{"formula": "intermediate of the gas-phase ligand exchange Ru(CH2CHCH2)2(cod) + BH3 → RuH(CH2CHCH2)(cod) + BH2CH2CHCH2", "case": "singlet, with both the old and the new bonds; cod: 1,5-cyclooctadiene", "xc": "ωB97X-D3(BJ)", "B-C distance (bond that the reaction forms) [Å]": 1.62, "B-C Mayer bond order (bond that the reaction forms)": 0.99}